* GeS in F-43m: LDA (VWN) calculated bandgap energy 0.00 eV; vs experiment: GeS (Pnma): band gap = 1.65 eV